Calculated properties

PET-OMat-S (machine-learned potential) run on Sc2InAl3N6 [C2/m] finished: min. optical phonon freq. at Γ (imag. as negative) = -129.5 cm-1
PET-OMat-S (machine-learned potential) run on L12 AgAu₃ [Pm-3m, cubic] finished: min. optical phonon freq. at Γ (imag. as negative) = 77.88 cm-1
r2SCAN run on Si3Ge2Sn [P3m1] finished: min. optical phonon freq. at Γ (imag. as negative) = 60.29 cm-1
SevenNet-l3i5 (machine-learned potential) run on La₂RuInO₆ [Fm-3m, cubic] finished: min. optical phonon freq. at Γ (imag. as negative) = -262.5 cm-1
PBE run on cubic BZO, -1% biaxial strain parallel to (111) finished: min. optical phonon freq. at Γ (imag. as negative) = 82.80 cm-1, orientationally averaged electronic relative permittivity ε_r,∞ = 4.869, n_∞ (orientational average) = 2.207, Δn (n_e − n_o) = 0.012; vs observed: unstrained BaZrO3 (Pm-3m): electronic permittivity = 4
PBE run on ordered Sc₀.₅Al₀.₅N [P4/mmm, tetragonal], at p = 6 GPa finished: min. optical phonon freq. at Γ (imag. as negative) = 183.8 cm-1
PET-OMAD-S (machine-learned potential) run on PbZr₃O₄F₆ [Fm-3m, cubic] finished: min. optical phonon freq. at Γ (imag. as negative) = 53.56 cm-1
PBEsol run on ordered HgS₀.₅Te₀.₅ [P3m1, trigonal], -0.5% biaxial strain parallel to (0001) finished: min. optical phonon freq. at Γ (imag. as negative) = 14.89 cm-1
PET-OMat-S+D3(BJ) (machine-learned potential) run on ordered Ga₀.₆₂₅Al₀.₃₇₅S [P3m1, trigonal] finished: min. optical phonon freq. at Γ (imag. as negative) = 17.52 cm-1
PBEsol run on TaAg [P4/nmm, tetragonal], lattice fixed to that of ZrAg finished: min. optical phonon freq. at Γ (imag. as negative) = 89.62 cm-1
PBE run on AgBP₂S₆, ultrathin sheet, both in-plane lattice constants changed by +1.5% finished: min. optical phonon freq. at Γ (imag. as negative) = 33.75 cm-1
PET-MAD-S 1.6 (machine-learned potential) run on InBSbAs [R3m, rhombohedral] finished: min. optical phonon freq. at Γ (imag. as negative) = 27.28 cm-1
PET-OMat-S (machine-learned potential) run on ScAlAs₂ [R3m, rhombohedral] finished: min. optical phonon freq. at Γ (imag. as negative) = 47.40 cm-1
PBE run on WCrP4 [Cm] finished: min. optical phonon freq. at Γ (imag. as negative) = 203.1 cm-1
PBE run on hexagonal lithium iodide, -1.2% biaxial strain parallel to (0001) finished: min. optical phonon freq. at Γ (imag. as negative) = 30.31 cm-1, orientationally averaged electronic relative permittivity ε_r,∞ = 3.182, n_∞ (orientational average) = 1.784, Δn (n_e − n_o) = 0.006; vs observed: unstrained LiI (Fm-3m): refractive index = 1.955 (at 589 nm, 298 K); unstrained LiI (phase not stated): electronic permittivity = 3.8 (from n squared)
PET-OMAD-S+D3(BJ) (machine-learned potential) run on RbSrI3 [Pnma] (remark: doubtful: it relaxed to a cell whose proportions differ from the given one's by over 8%) finished: min. optical phonon freq. at Γ (imag. as negative) = 19.55 cm-1